| Formula | Space group | Case | Functional | Substitution energy E_sub [eV] |
|---|---|---|---|---|
| Ir7 Ru1 | Fm-3m | Pt replacing Ir (next to 12 Ir), sublattice concentration 1/28 | HSE06 | 0.25 |
| Ba1 Cl1 H5 O3 | P4/nmm | Y replacing Ba, sublattice concentration 1/4 | r2SCAN+D3(BJ) | 2.78 |
| As2 Ni4 Sc1 | P4_2/mnm | Zr replacing Sc, sublattice concentration 1/4 | PBEsol | 0.18 |
| Sr2ZnSi2O7 | P-421m | Mg substituting for Zn, 1 in 4 | r2SCAN+D3(BJ)-ATM | -2.76 |